r2SCAN meta-GGA gives Na₃In₃TeS₈ (space group R3̄m) an average Bader volume of Na of 9.5 Å3, an average Bader volume of In of 15.0 Å3, an average Bader volume of Te of 19.4 Å3 and an average Bader volume of S of 30.5 Å3.
r2SCAN+rVV10 gives β-GaS (space group P63/mmc) an average Bader volume of Ga of 15.5 Å3 and an average Bader volume of S of 27.6 Å3.
r2SCAN meta-GGA predicts that K₃HgF₇ (space group Cm) has an average Bader volume of K of 19.6 Å3, an average Bader volume of Hg of 14.6 Å3 and an average Bader volume of F of 16.0 Å3.
r2SCAN+U predicts that Mg₂MnVO₆ (space group P1) has an average Bader volume of Mg of 4.6 Å3, an average Bader volume of Mn of 7.9 Å3, an average Bader volume of V of 6.3 Å3 and an average Bader volume of O of 12.7 Å3.
r2SCAN meta-GGA gives RbKZrF₆ (space group P3̄1c) an average Bader volume of Rb of 27.8 Å3, an average Bader volume of K of 20.1 Å3, an average Bader volume of Zr of 9.8 Å3 and an average Bader volume of F of 18.7 Å3.
r2SCAN+U predicts that BiNiSc2O6 (space group R3) has an average Bader volume of Bi of 15.8 Å3, an average Bader volume of Ni of 9.6 Å3, an average Bader volume of Sc of 8.5 Å3 and an average Bader volume of O of 13.3 Å3.
r2SCAN+rVV10 predicts that ordered Ba₀.₂₅Sr₀.₇₅S (space group Cmmm) has an average Bader volume of Ba of 26.2 Å3, an average Bader volume of Sr of 19.3 Å3 and an average Bader volume of S of 36.2 Å3.
r2SCAN meta-GGA gives YNiP (space group P6₃/mmc) an average Bader volume of Y of 14.4 Å3, an average Bader volume of Ni of 15.3 Å3 and an average Bader volume of P of 20.8 Å3.
r2SCAN+U gives RaFeRuO₆ (space group P312) an average Bader volume of Ra of 29.4 Å3, an average Bader volume of Fe of 6.4 Å3, an average Bader volume of Ru of 10.0 Å3 and an average Bader volume of O of 14.3 Å3.
r2SCAN meta-GGA predicts that Mo₃Cr₃C (space group Fd3̄m) has an average Bader volume of Mo of 14.7 Å3, an average Bader volume of Cr of 11.6 Å3 and an average Bader volume of C of 9.5 Å3.
r2SCAN+rVV10 gives La₆As₃P₂Se (space group C2/m) an average Bader volume of La of 22.8 Å3, an average Bader volume of As of 35.1 Å3, an average Bader volume of P of 33.6 Å3 and an average Bader volume of Se of 33.6 Å3.
r2SCAN meta-GGA predicts that Bi2O2S (space group Pnnm) has an average Bader volume of Bi of 18.8 Å3, an average Bader volume of O of 12.4 Å3 and an average Bader volume of S of 27.8 Å3.
r2SCAN meta-GGA predicts that YSbO2S (space group P21/m) has an average Bader volume of Y of 13.2 Å3, an average Bader volume of Sb of 19.6 Å3, an average Bader volume of O of 13.2 Å3 and an average Bader volume of S of 30.0 Å3.
r2SCAN meta-GGA predicts that Mg₂Ir₂Si₃ (space group C2/m) has an average Bader volume of Mg of 5.8 Å3, an average Bader volume of Ir of 26.9 Å3 and an average Bader volume of Si of 14.5 Å3.
r2SCAN meta-GGA predicts that Ag₆ZnSn (space group P1̄) has an average Bader volume of Ag of 18.4 Å3, an average Bader volume of Zn of 15.4 Å3 and an average Bader volume of Sn of 21.1 Å3.
r2SCAN+rVV10 predicts that Na₄CaSi₂Te₆ (space group C2) has an average Bader volume of Na of 10.3 Å3, an average Bader volume of Ca of 15.0 Å3, an average Bader volume of Si of 15.8 Å3 and an average Bader volume of Te of 50.5 Å3.
r2SCAN meta-GGA gives SmPdPb (space group P6̄2m) an average Bader volume of Sm of 19.5 Å3, an average Bader volume of Pd of 23.7 Å3 and an average Bader volume of Pb of 27.0 Å3.
r2SCAN meta-GGA predicts that HfZrSb (space group Pnma) has an average Bader volume of Hf of 19.0 Å3, an average Bader volume of Zr of 18.0 Å3 and an average Bader volume of Sb of 29.9 Å3.
r2SCAN+rVV10 predicts that C6H11Cl3O2 (space group P21) has an average Bader volume of C of 7.3 Å3, an average Bader volume of H of 5.1 Å3, an average Bader volume of O of 14.9 Å3 and an average Bader volume of Cl of 29.8 Å3.
r2SCAN+rVV10 predicts that IrHCl₄ (space group C2/c) has an average Bader volume of Ir of 14.9 Å3, an average Bader volume of H of 2.7 Å3 and an average Bader volume of Cl of 26.2 Å3.
r2SCAN meta-GGA predicts that Tl₂Zn₂Si₈O₁₉ (space group C2) has an average Bader volume of Tl of 28.1 Å3, an average Bader volume of Zn of 10.7 Å3, an average Bader volume of Si of 2.7 Å3 and an average Bader volume of O of 17.0 Å3.
r2SCAN meta-GGA predicts that TiMo₆ (space group R3̄m) has an average Bader volume of Ti of 9.9 Å3 and an average Bader volume of Mo of 16.6 Å3.
r2SCAN meta-GGA predicts that CrZn₃ (space group I4/mmm) has an average Bader volume of Cr of 12.8 Å3 and an average Bader volume of Zn of 14.7 Å3.
r2SCAN meta-GGA gives LaRh₃Sb₂ (space group C2/m) an average Bader volume of La of 21.4 Å3, an average Bader volume of Rh of 19.3 Å3 and an average Bader volume of Sb of 20.6 Å3.